Computed values

La solute atom at an Cu lattice site, coherent TB on (111), in Cu [Fm3̄m, cubic] was studied in r2SCAN (remark: not checked against measurements), where its segregation energy at the site closest to the fault plane (negative = bound) equals -0.048 eV and its segregation energy at the lowest-energy site near the fault (negative = bound) equals -0.059 eV.
Within HSE06 on r2SCAN geometries (VASP), one As atom replacing one C atom at the (5,3)-type triple Shockley SF on (0001) in SiC [P6₃mc, hexagonal] (4H polytype, Zhdanov numbers counted towards the Si face, charge +1) (remark: not checked against measurements; uncertain by about 0.01 eV from the potential step across the fault) is found to have an energy change on moving the guest from a bulk cubic site on its lower-energy side of the polar fault to the site nearest the fault plane (negative if bound) of 0.240 eV and an energy change on moving the guest from a bulk cubic site on its lower-energy side of the polar fault to the lowest-energy site near the fault (negative if bound) of 0.108 eV.
Within RPBE on r2SCAN geometries, bismuth on the molybdenum sublattice at the γ_us configuration for (112) slip by 1/2[111̄] in Mo [Im3̄m, cubic] (remark: not checked against measurements) is found to have a segregation energy at the site closest to the fault plane (negative = bound) of -1.226 eV.
Within RPBE on r2SCAN geometries, Re solute atom at an Ru lattice site, coherent TB on (101̄1), in Ru [P6₃/mmc, hexagonal] (remark: not checked against measurements; the reference site may not be converged) is found to have a segregation energy E_seg at the fault-plane site with the smaller atomic volume, negative if segregation is favourable of 0.046 eV and a segregation energy at the lowest-energy site near the fault (negative = bound) of -0.038 eV.
Hafnium on the tungsten sublattice at the γ_us configuration for (112) slip by 1/2[111̄] in W [Im3̄m, cubic] was studied in r2SCAN (remark: not checked against measurements), where its segregation energy at the site closest to the fault plane (negative = bound) equals -0.242 eV.
Within HSE06 on r2SCAN geometries (VASP), Bi on As's site at the intrinsic stacking fault on (111) in GaAs [F-43m] (charge 0) (remark: not checked against measurements) is found to have a segregation energy at the site closest to the fault plane (negative = bound) of -0.031 eV.
Within RPBE on r2SCAN geometries, Ga_Ta at the (0001) stacking fault in TaSi₂ [P6₂22, hexagonal] (with a shift of 1/6[2-1-10]) (remark: not checked against measurements; a lower structure may be missing) is found to have a segregation energy at the site closest to the fault plane (negative = bound) of -0.040 eV and a segregation energy at the lowest-energy site near the fault (negative = bound) of -0.195 eV.
Sb substituting for Al at the I1 intrinsic stacking fault on (0001) in AlN [P6₃mc, hexagonal] (charge 0) was studied in r2SCAN (remark: not checked against measurements; a lower structure may be missing), where its segregation energy at the site closest to the fault plane (negative = bound) equals -0.291 eV and its Δγ per 1% of sites (dilute random solution estimate) equals -1.2 mJ/m².
Within RPBE on r2SCAN geometries, W on Ag's site at the intrinsic stacking fault on (111) in Ag [Fm-3m] (remark: not checked against measurements) is found to have a segregation energy at the site closest to the fault plane (negative = bound) of 0.040 eV and a segregation energy at the lowest-energy site near the fault (negative = bound) of 0.003 eV.
Y solute atom at an B lattice site, coherent TB on (111), in BN [F4̄3m, cubic] (a rotation twin, charge 0) was studied in r2SCAN (remark: not checked against measurements), where its segregation energy at the site closest to the fault plane (negative = bound) equals -0.172 eV, its segregation energy at the lowest-energy site near the fault (negative = bound) equals -0.783 eV and its Δγ per 1% of sites (dilute random solution estimate) equals -18.0 mJ/m².
Within BEEF-vdW on rescaled rev-vdW-DF2 geometries, a single N_Si defect in the first atomic layer of Co/Si-terminated CoSi(100) (N relaxes off the site) (remark: the same calculation in rev-vdW-DF2 missed its lab check on pure metals) is found to have an energy of segregation from the corresponding site 4.4 Å deep to this site (negative if favorable) of -1.77 eV.
Mg on Nb's site at the coherent twin boundary on (112) in Nb [Im-3m] (after sliding sideways from the ideal structure) was studied in PBEsol on r2SCAN geometries (remark: not checked against measurements; the reference site may not be converged), where its segregation energy at the site closest to the fault plane (negative = bound) equals -0.120 eV.
Ta substituting for Ru at the (110) antiphase boundary in RuAl [Pm3̄m, cubic] (with a shift of 1/2[1-11], after sliding sideways from the ideal structure) was studied in r2SCAN (remark: not checked against measurements; the reference site may not be converged), where its segregation energy at the site closest to the fault plane (negative = bound) equals -0.025 eV and its segregation energy at the lowest-energy site near the fault (negative = bound) equals -0.029 eV.
Within RPBE on rescaled rev-vdW-DF2 geometries, Sb in place of one Si atom 2.7 Å below the Si-terminated IrSi(011) surface (axes b < a < c) (remark: the same calculation in rev-vdW-DF2 missed its lab check on pure metals; reference state: a whole plane shifted sideways, so it may depend on the slab's size) is found to have an energy of segregation from the corresponding site 4.5 Å deep to this site (negative if favorable) of 0.13 eV.
Hf on Si's site at the coherent twin boundary on (111) in Si [Fd-3m] (charge 0) was studied in PBEsol on rescaled r2SCAN geometries (VASP) (remark: not checked against measurements; a lower structure may be missing), where its segregation energy at the site closest to the fault plane (negative = bound) equals -0.041 eV and its segregation energy at the lowest-energy site near the fault (negative = bound) equals -0.731 eV.
S in place of one Ni atom 0.7 Å below the Ni-terminated δ-Ni2Si(100) surface (axes b < a < c, S relaxes off the site) was studied in rev-vdW-DF2 (remark: this method missed its lab check on pure metals; run without spin, though it may be magnetic; metastable, as the impurity lies lower away from the site), where its energy of segregation from the corresponding site 3.8 Å deep to this site (negative if favorable) equals -1.83 eV.
Fe on Mo's site at the stacking fault on (110) in MoSi2 [I4/mmm] (with a shift of 1/4[1-11]) was studied in RPBE on r2SCAN geometries (remark: not checked against measurements), where its segregation energy at the site closest to the fault plane (negative = bound) equals 0.151 eV and its segregation energy at the lowest-energy site near the fault (negative = bound) equals -0.014 eV.
Nitrogen replacing oxygen at the prismatic stacking fault on the (112̄0) plane in ZnO [P6₃mc, hexagonal] (with a shift of 1/2[1-101], charge -1) was studied in HSE06 on r2SCAN geometries (remark: not checked against measurements), where its segregation energy at the site closest to the fault plane (negative = bound) equals 0.175 eV and its segregation energy at the lowest-energy site near the fault (negative = bound) equals -0.039 eV.
Within PBEsol on r2SCAN geometries, Ge substituting for Al at the (112) antiphase boundary in NiAl [Pm3̄m, cubic] (with a shift of 1/2[11-1]) (remark: not checked against measurements) is found to have a segregation energy at the site closest to the fault plane (negative = bound) of -0.230 eV.
Ag occupying a single Ru vacancy in CsCl-type RuSi, 0.2 Å below the mixed Ru–Si termination of the (110) surface was studied in RPBE on rescaled rev-vdW-DF2 geometries (remark: the same calculation in rev-vdW-DF2 missed its lab check on pure metals; reference state: run without spin, though it may be magnetic), where its energy of segregation from the corresponding site 4.2 Å deep to this site (negative if favorable) equals -2.03 eV.
Within HSE06 on r2SCAN geometries (VASP), Ti_C at the (111) intrinsic stacking fault in C [Fd3̄m, cubic] (charge 0) (remark: not checked against measurements) is found to have a segregation energy at the site closest to the fault plane (negative = bound) of -0.667 eV.
Within r2SCAN, interstitial O atom at a coherent twin interface on the (111) plane of Ir [Fm3̄m, cubic] (remark: not checked against measurements) is found to have a ΔE_seg, most favourable site in the fault, negative values favouring segregation of -0.033 eV.
Within r2SCAN, Sn_Pt at the (111) intrinsic stacking fault in Pt [Fm3̄m, cubic] (remark: not checked against measurements) is found to have a segregation energy at the site closest to the fault plane (negative = bound) of -0.137 eV.
Within HSE06 on r2SCAN geometries, Se on N's site at the prismatic stacking fault on (11-20) in GaN [P63mc] (with a shift of 1/2[1-101], charge +1) (remark: not checked against measurements) is found to have a segregation energy at the site closest to the fault plane (negative = bound) of -0.455 eV.